Calculated properties

[r2SCAN meta-GGA] tetragonal intermetallic Sr2MgAg (P4/mmm, #123): electronic density of states near the Fermi level (within about 0.2 eV) = 0.854 states/eV per atom
[DFT (PBEsol)] rhombohedral Zr3C (zirconium carbide) (R-3m, #166), (11-20) surface, 9.7 Å film: electronic density of states near the Fermi level (within about 0.2 eV) = 1.149 states/eV per atom
[AM05] tetragonal Ga2AlTe4 (gallium aluminum telluride) (I-42m, #121): formation energy from the elements = -0.27 eV per atom
[DFT (PBEsol)] orthorhombic As2 Ga3 P1 (C2221, #20), (110) surface, 5.3 Å film (remark: doubtful: the cells may differ in a second way, such as a distortion that only some of them made, so their differences needn't come from the stated change): ionization potential (IP) = 4.79 eV
[MACE-MPA-0 (machine-learned potential)] monoclinic Bi2 I1 In1 S4 (C2/m, #12), (010) surface, 5.9 Å film: γ_surf = 0.43 J/m²
[HISS] SrMgGa4 (P-6m2), (11-20) surface, 4.4 Å film (remark: doubtful: it includes the strain energy of another functional's geometry): γ_surf = 0.76 J/m²
[SCAN] cubic AlNbO4 (aluminum niobate) (F-43m, #216), neutral Al vacancy (V_{Al}), 24-atom cell, from the pure elements (remark: doubtful: it includes the strain energy of another functional's geometry): E_f = 15.70 eV
[LAK] tetragonal Ag1 Ca1 F1 Te1 (P4/nmm, #129): calculated electronic band gap = 2.10 eV
[SCAN0] Sn2Ge2TeSe3 (Cm): calculated electronic band gap = 1.16 eV
[HSE06 hybrid DFT] hexagonal intermetallic YScIr (P-62m, #189), (10-10) surface, 6.1 Å film (remark: doubtful: it includes the strain energy of another functional's geometry): γ_surf = 1.26 J/m²
[HSE06 hybrid DFT] Sr3PtGa3Ge2 (P31m), neutral Pt-on-Ga antisite, 27-atom cell: electronic density of states near the Fermi level (within about 0.4 eV) = 0.358 states/eV per atom
[DFT (PBEsol)] rhombohedral Hf6NbC7 (hafnium niobium carbide) (R-3m, #166), neutral C vacancy (V_{C}) (site 3 of 4), 42-atom cell: electronic density of states near the Fermi level (within about 0.4 eV) = 0.206 states/eV per atom
[PET-OMat-S (machine-learned potential)] trigonal PdTe2 (palladium ditelluride) (P-3m1, #164), S replacing Te (S_{Te}), 1 in 36: substitution energy E_sub = 0.46 eV
[HSE06 hybrid DFT] rhombohedral MnPdTe (manganese palladium telluride) (R3m, #160): highest spin moment of any atom = 4.523 μ_B
[GFN1-xTB (tight binding)] orthorhombic Al1 As3 Ga3 P1 (Pmm2, #25): volume = 23.1 Å³/atom
[optB86b-vdW] Bi2Sb2Se3Te3, I substituting for Se (3-fold site) in a sheet, 1 in 6: workfunction = 4.53 eV